Calculated properties

* the reaction Ti(N(CH3)2)2Cl2* + H* → Ti(N(CH3)2)Cl2* + HN(CH3)2* on Si-terminated C54-TiSi2(111) precovered with 13.9 H per nm², 1.36 nm² cell: rev-vdW-DF2 (remark: the surface itself rearranges; the layer rearranges into a higher form than its reference, and a lower one may exist; may include a further rebuilding of the surface; the barrier may be too low, as DFT didn't follow the whole path; DFT didn't follow the whole path) Ti-N distance in the transition state (breaking bond) 1.98 Å, N-H distance in the transition state (forming bond) 1.48 Å, magnitude of the transition state's imaginary frequency (rigid slab) 1386 cm-1, net Bader charge on the adsorbate in the transition state -0.33 e, zero-point correction to the forward barrier -0.03 eV